Formula & System & Method & Remark & Result \\
\hline
GaN(0001) carrying 3 Cl per 4 outermost Ga & one impact of a neutral 35 eV Ar atom, incident along the normal, aimed at a point 0.1 Å from the middle of the widest gap between the top atoms, trajectory axis 0.89 Å from Ga sitting 0.1 Å below the top and 0.96 Å from N sitting 0.7 Å below the top, slab temperature 0 K, depth below the host's uppermost atom (above it counts as negative) & r2SCAN molecular dynamics & one trajectory, not a mean & increase in potential energy at t = 33.3 fs 16.22 eV; increase in potential energy at t = 65 fs 16.52 eV; increase in potential energy at t = 123.8 fs 22.89 eV; increase in potential energy at t = 181.5 fs 16.73 eV; increase in potential energy at t = 219.3 fs 13.30 eV; increase in potential energy at t = 260.6 fs 14.12 eV \\
initially bare Al(100), then modified (added F: 12.6 per nm²) & recoil ejection of F from the surface, kick along the outward normal to the F atom, which has 2 F-Al bonds to the surface and is outermost, 1.27 nm² cell at 0 K, one trajectory after a recoil of 9.717 eV & r2SCAN molecular dynamics & the fragment may still share charge with the slab where its flight was stopped & increase in potential energy at t = 5.56 fs 1.44 eV; increase in potential energy at t = 11.84 fs 3.57 eV; increase in potential energy at t = 17.94 fs 4.93 eV; increase in potential energy at t = 26.51 fs 6.05 eV; increase in potential energy at t = 36.59 fs 6.74 eV; increase in potential energy at t = 46.11 fs 6.93 eV \\
bare TiN(100) slab & one impact of a neutral 35 eV Ar atom, normal incidence, aimed 0.1 Å from the center of the widest gap in the top layer, impact parameters 1.40 and 1.58 Å to two top-layer N atoms, slab temperature 0 K, depth measured from the topmost host atom (negative above it) & r2SCAN molecular dynamics & one trajectory, not a mean & increase in potential energy at t = 29.8 fs 19.32 eV; increase in potential energy at t = 52.6 fs 22.68 eV; increase in potential energy at t = 117.1 fs 21.34 eV; increase in potential energy at t = 147.1 fs 11.62 eV; increase in potential energy at t = 170.1 fs 9.62 eV; increase in potential energy at t = 192.6 fs 13.88 eV \\
initially adsorbate-free p(2×2) asymmetric-dimer Si(100) slab with Cl added at an areal density of 10.2 nm⁻² & one impact of a neutral 25 eV Xe atom, normal incidence at 0 K, aimed 0.1 Å off the highest Si, the path missing an Cl 1.0 Å above the top by 1.85 Å and a top-level Si by 0.10 Å, z measured downward from the host's highest atom, negative above it & r2SCAN molecular dynamics & one trajectory, not a mean & increase in potential energy at t = 1.3 fs -0.02 eV; increase in potential energy at t = 11.6 fs 0.06 eV; increase in potential energy at t = 22.3 fs 0.75 eV; increase in potential energy at t = 33.5 fs 3.53 eV; increase in potential energy at t = 46 fs 8.41 eV; increase in potential energy at t = 51.9 fs 9.96 eV \\
initially clean Cu(111) surface with H at a coverage of 9.1 × 10¹⁴ cm⁻² & recoil ejection of H from the surface, T = 0 K, cell area A = 0.66 nm², E$_{recoil}$ = 2.72 eV, outward and ⊥ surface, outermost H bound to 3 substrate Cu atoms, single trajectory & r2SCAN molecular dynamics & - & increase in potential energy at t = 2.44 fs 0.54 eV; increase in potential energy at t = 5.41 fs 1.55 eV; increase in potential energy at t = 9.9 fs 2.27 eV; increase in potential energy at t = 15.67 fs 2.49 eV \\
initially clean Mo(100) surface with F at a coverage of 2.5 × 10¹⁴ cm⁻² & recoil ejection of Mo from the surface, 0 K, 0.79 nm² cell, one trajectory: Mo kicked outward along the normal with 7.291 eV, 9 Mo-Mo and 1 Mo-F bonds to the surface, 1.70 Å below the topmost atom & r2SCAN molecular dynamics & - & increase in potential energy at t = 172.43 fs 6.05 eV; increase in potential energy at t = 224.73 fs 6.27 eV \\
HF-modified (5.2 nm⁻²) reconstructed a-InGaZnO$_4$ surface with OH & recoil ejection of Zn(OH2) from the surface, centre-of-mass kick of 14.45 eV on Zn(OH$_2$) along the outward normal, anchored by 2 Zn-O and 2 Zn-F bonds, Zn lying 2.09 Å under the highest atom, 1.16 nm² cell, 0 K, one trajectory & r2SCAN molecular dynamics & may be off, as the trajectory didn't conserve energy well; a learned potential made the glass & increase in potential energy at t = 8.8 fs 0.56 eV; increase in potential energy at t = 17.8 fs 1.73 eV; increase in potential energy at t = 28.3 fs 3.45 eV; increase in potential energy at t = 38.8 fs 5.49 eV; increase in potential energy at t = 52.3 fs 7.74 eV; increase in potential energy at t = 68.8 fs 9.20 eV \\
Cl/Si$_{0.5}$Ge$_{0.5}$(100)-(2×1) at a coverage of 1 Cl per dimer atom & one impact of a neutral 50 eV Kr atom, perpendicular incidence, path 0.53 Å from Cl lying 2.0 Å above the top and 1.22 Å from Ge lying at the top itself, slab temperature 0 K, depths referenced to the highest host atom, positive downward & r2SCAN molecular dynamics & one trajectory, not a mean & increase in potential energy at t = 459.1 fs 18.30 eV; increase in potential energy at t = 543.1 fs 17.85 eV \\